Simulation summary

Task: estimate the PET-OMAD-S (machine-learned potential) result for MgCd2S3 in P-3m1.
Answer: modulus of rigidity (Hill average) 39.59 GPa, isotropic Young's modulus in the Voigt–Reuss–Hill (VRH) scheme 101.5 GPa, C11 129.8 GPa, C12 49.53 GPa, C13 53.39 GPa and C33 127.2 GPa

Task: estimate the r2SCAN result for monoclinic AsFeGa2S3 in Cm, monoclinic (remark: not the ground state).
Answer: theoretical density 3.829 g cm⁻³, ⟨d_NN⟩ 2.275 Å, a 12.84 Å, b 3.797 Å, unit-cell edge length c 6.600 Å and lattice angle β of the conventional cell 98.97 °

Task: estimate the LAK result for hexagonal P4Ru6Zr in P-6m2, hexagonal.
Answer: V/N 14 Å³/atom

Task: estimate the PBEsol result for cubic AgInIrMg in F-43m, cubic.
Answer: enthalpy of formation -0.2 eV atom⁻¹

Q: What does MACE-MPA-0+D3(BJ) (machine-learned potential) give for rhombohedral LuOPZn in R-3m, rhombohedral?
A: The modulus of rigidity (Hill average) is 57.01 GPa, the isotropic Young's modulus in the Voigt–Reuss–Hill (VRH) scheme is 147.8 GPa, the C11 is 206.7 GPa, the C12 is 86.46 GPa, the C13 is 72.32 GPa and the C33 is 214.3 GPa.

Q: What does HISS give for VAl3 in Pm-3m (at 12 GPa)?
A: The computed band gap is 0.0 eV.
When VAl3 (I4/mmm) at ambient pressure is measured, the band gap is 0 eV (metallic, no gap).

Q: What does DSH give for InAl2N3 in P3m1 (at 4.5 GPa)?
A: The computed lowest direct bandgap is 2.768 eV.

Task: estimate the r2SCAN+rVV10 result for rhombohedral PdPt2Se3Te3 in R3, rhombohedral.
Answer: softest optical mode frequency at q = 0 (negative if unstable) 90.20 1/cm